| Crystal | Symmetry | Case | Functional | Remark | Isotropic ⁶⁹Ga hyperfine coupling a [MHz] | Axial ⁶⁹Ga hyperfine coupling b (A∥ = a + 2b) [MHz] |
|---|---|---|---|---|---|---|
| wurtzite GaN | P6₃mc | Au_Ga, charge +1, spin 3/2, about C3v symmetry, nucleus: Ga with 4 N at 1.94 to 1.96 Å, 3.23 Å from the atom with the most spin, mean of 3 alike | PBEsol on HSE06 geometries | the isotropic part lacks core polarization | -11.7 | 1.18 |
| β-Ga₂O₃ | C2/m | Rh_Ga, charge +1, spin 1/2, on the Ga site with 6 O at a mean 2.00 Å, about Cs symmetry, nucleus: Ga with 6 O at 1.92 to 2.13 Å, 3.12 Å from the atom with the most spin, mean of 2 alike | PBEsol on HSE06 geometries | the isotropic part lacks core polarization | 17.8 | 1.12 |
| 3C-GaP | - | W_Ga, charge +1, spin 1, about Td symmetry, nucleus: Ga with 4 P at 2.36 to 2.37 Å, 7.71 Å from the atom with the most spin, mean of 12 alike | DD-PBE0 on HSE06 geometries | the isotropic part lacks core polarization | 2.50 | 0.23 |